| compound | space group | system | method | remark | result | experiment |
|---|---|---|---|---|---|---|
| Al₂CoNi | P4/mmm | - | r2SCAN meta-GGA | - | real part of the dielectric constant at a wavelength of 633 nm -0.54 | - |
| AgTa2F12 | P-1 | - | r²SCAN+rVV10 | - | square root of the per-axis mean-square displacement (MSD) of Ag at 298 K 0.127 Å; square root of the per-axis mean-square displacement (MSD) of Ta at 298 K 0.123 Å; square root of the per-axis mean-square displacement (MSD) of F at 298 K 0.163 Å | - |
| ordered Mg₀.₅Zn₀.₅Se | Pmn2₁ | Mgᵢ | r²SCAN+rVV10 with HSE06 band edges | further charges may be stable | E_ZPL (hole capture, initial charge 0) 1.83 eV; relaxation energy for hole capture in charge state 0 0.39 eV; average phonon energy for hole capture in charge state 0 25 meV; PL peak position for radiative hole capture by the 0 charge state 1.44 eV; spectral width of the emission at T = 300 K (h⁺ capture, initial q = 0) 0.35 eV | - |
| La₂Pd₃PtSi₄ | P4̄m2 | - | r2SCAN meta-GGA | - | electric field gradient (EFG) Vzz at platinum nuclei -6.61 ×10²¹ V/m²; asymmetry parameter of the electric field gradient at Pt 0.00 | - |
| AuTa | P4/nmm | - | r2SCAN meta-GGA | - | magnitude of the Au quadrupole coupling constant 62.3 MHz; highest ν_NQR(Au) 31.1 MHz | - |
| rhombohedral AlLaO₃ | - | nearest-neighbor N_O–Mg_Al pair | HSE06 hybrid DFT | - | (4+/3+) transition level above the valence band 0.14 eV; (4+/3+) transition level below the conduction band 5.32 eV; (3+/2+) triple donor level above the valence band 1.25 eV; (3+/2+) triple donor level below the conduction band 4.22 eV; (−/2−) double acceptor level above the valence band 2.24 eV; (−/2−) double acceptor level below the conduction band 3.22 eV | - |
| amorphous Zr77Mo23 | - | - | r2SCAN meta-GGA | a learned potential made the glass | E-modulus 55.361 GPa | - |
| Cu₂Ni₅Pt₂ | C2/m | - | r2SCAN meta-GGA | - | electric field gradient (EFG) Vzz at platinum nuclei 6.43 ×10²¹ V/m²; asymmetry parameter of the electric field gradient at Pt 0.25 | - |
| AlAu₆Ba₁₂ | Im3̄ | - | r2SCAN meta-GGA | - | net magnetic moment μ 0.02 μ_B/atom | - |
| BaLaAu2 | Pmn21 | - | r2SCAN meta-GGA | - | asymmetry parameter of the electric field gradient at La 0.05 | - |
| RbCuPuS3 | Cmcm | - | r²SCAN+rVV10 shifted to the HSE06 gap | - | direct contribution to the absorption coefficient at 589 nm 15 per μm | - |
| FePt | I4₁/amd | - | r²SCAN with spin–orbit coupling | - | magnetic anisotropy constant K 2.04 MJ/m³; E_MAE 0.36 meV per magnetic atom; μ₀H_a 3.4 T; magnetic hardness parameter 1.06; theoretical maximum energy product 456 kJ/m³ | FePt (L1_0, P4/mmm): magnetic anisotropy constant 7 MJ/m³ (uniaxial) |
| CeHTe | P63/mmc | - | r2SCAN meta-GGA | - | spin contribution to the total magnetic moment with SOC 0.99 μB per formula unit | - |
| HgISb | C2/m | - | r²SCAN+rVV10 | - | electric field gradient (EFG) Vzz at mercury nuclei -30.7 ×10²¹ V/m²; asymmetry parameter of the electric field gradient at Hg 0.86; magnitude of the Hg quadrupole coupling constant 287 MHz; highest ν_NQR(Hg) 160 MHz | - |
| Ni2ZrSnO6 | R3 | - | r²SCAN+U | - | rms displacement of O along c at 298 K 0.074 Å; root mean square atomic displacement (O, ⊥ c, 298 K) 0.070 Å | - |
| FeMn₄V₅ | P4/mmm | - | r2SCAN meta-GGA | may be wrong, to judge by measurements | spin-wave stiffness coefficient 13100 meV Å²; micromagnetic exchange stiffness 66 pJ/m | - |
| Ca₃NS | C2/c | - | r2SCAN meta-GGA | - | computed min. direct gap 0.72 eV | - |
| Ba3(BO3)As | P63/mmc | K on Ba's site, site 4f at 1/3 2/3 0.6, in the growth that favours it most | r²SCAN with HSE06 band edges | further charges may be stable | formation energy ΔEf with the Fermi level at the center of the bandgap -0.19 eV | - |
| Sc2MgFe | P4/mmm | - | r2SCAN meta-GGA | - | Curie temperature TC 801 K; mean-field transition temperature TMF 1130 K; Curie-Weiss temperature θCW 1130 K; magnon energy bandwidth 458 meV | - |
| Ba₅FO₁₂V₃ | P6₃/m | La_Ba, Wyckoff position 4f (1/3, 2/3, 0.0) | r²SCAN with HSE06 band edges | further charges may be stable | donor ionization energy (+/0) 0.80 eV | - |
| YBiSe | P4/nmm | - | r²SCAN+rVV10 | - | formation energy relative to the convex hull 58 meV atom⁻¹ | - |
| K3Au3Bi2 | R-3m | 197Au Mössbauer spectrum | r²SCAN+rVV10 | - | Au quadrupole splitting -3.58 mm/s; electric field gradient (EFG) Vzz at gold nuclei -33.0 ×10²¹ V/m²; asymmetry parameter of the electric field gradient at Au 0.36 | - |
| KO₂Tl | R3̄m | Ba_K | r²SCAN with HSE06 band edges | further charges may be stable | (+/0) donor level above the valence band 2.05 eV | - |
| BeMnSe2 | I-42d | - | r²SCAN with spin–orbit coupling | - | magnetic anisotropy constant K 0.14 MJ/m³; E_MAE 0.073 meV per magnetic atom | - |